Computed values

DFT-HSE06 gives the (111) surface of VPd3 [Pm-3m] (6.6 Å film) a workfunction of 4.66 eV.
N12 gives ordered Ta₀.₅Nb₁.₅Ga [Amm2] a formation energy per atom of -0.25 eV atom⁻¹.